* Zr2PdSi2 (#127): PET-OMat-S (machine-learned potential) bulk modulus 142 GPa
* SrCaPd2O6 (#38): SevenNet-0+D3(BJ) (machine-learned potential) (remark: doubtful: it relaxed to a cell whose proportions differ from the given one's by over 8%) bulk modulus 132 GPa
* K2AlGaS4 (#5): PET-OMAD-S (machine-learned potential) bulk modulus 17 GPa
* Ni2GeSi (#26): MACE-MPA-0 (machine-learned potential) bulk modulus 148 GPa
* MgCdSeTe (#24): DFT-PBEsol bulk modulus 44 GPa
* Ti2PdSi2 (#127): DFT-PBEsol bulk modulus 170 GPa
* KSnAs (#156): DFT-PBEsol bulk modulus 28 GPa
* Hf2CoSn3 (#65): DFT-PBEsol bulk modulus 100 GPa
* RaPdF6 (#166): DFT-PBEsol bulk modulus 50 GPa
* LiScSSe (#9): DFT-PBEsol bulk modulus 35 GPa
* HfSn2S3Se3 (#156): rVV10 bulk modulus 36 GPa
* Ag2MgHgF6 (R-3): DFT-PBEsol bulk modulus 66 GPa